Calculated properties

Compound & Symmetry & Method & Result \\
\hline
ScBiS$_{3}$ & P$\bar{1}$, no. 2 & DFT-r2SCAN & lattice constant a 7.694 Å; b 7.861 Å; lattice parameter c 10.34 Å; theoretical density 4.635 g/cm3; average nearest-neighbor distance ⟨d$_{NN}$⟩ 2.583 Å \\
UPt$_{4}$Au & F$\bar{4}$3m, no. 216 & DFT-PBEsol & lattice constant a 7.442 Å; theoretical density 19.58 g/cm3; average nearest-neighbor distance ⟨d$_{NN}$⟩ 2.777 Å \\